With DFT (r2SCAN), we obtain for the chlorine-on-oxygen substitutional defect in InGaZnO4 (amorphous, 3 K/ps cooling) (O site, original bond lengths 1.98 Å (Zn) and 2.15, 2.17, 2.19 Å (In)) (remark: a learned potential made the glass; not checked against measurements; one site in one model) a Fermi level, counted upwards from the conduction band minimum, at which the ion takes two electrons and parts into a neutral O vacancy and a distant ion (charge +1) of 0.72 eV.